HfTaW2 [R3m] by a learned potential, quasi-harmonic to first order, on a structure that the potential relaxed and DFT didn't → average linear thermal expansion coefficient at 300 K (machine-learning potential) 4.8 ppm/°C, average coefficient of linear thermal expansion between 300 and 1000 K from a machine-learned interatomic potential 5.0 ppm/°C, mean Grüneisen constant at 300 K using a machine-learned force field 1.45, αV KT (300 K, ML potential) 3.16 MPa/K, MLIP-predicted coefficient of thermal expansion αa at 300 K 5.1 ppm/°C, MLIP-predicted axial thermal expansion coefficient αb at 300 K 5.1 ppm/°C
CuZr2N3 [R-3m] by a learned potential, quasi-harmonic to first order, on a structure that the potential relaxed and DFT didn't → average linear thermal expansion coefficient at 300 K (machine-learning potential) 3.4 ppm/°C, average coefficient of linear thermal expansion between 300 and 1000 K from a machine-learned interatomic potential 4.6 ppm/°C, mean Grüneisen constant at 300 K using a machine-learned force field 0.85, αV KT (300 K, ML potential) 2.03 MPa/K, MLIP-predicted coefficient of thermal expansion αa at 300 K 4.8 ppm/°C, MLIP-predicted axial thermal expansion coefficient αb at 300 K 4.8 ppm/°C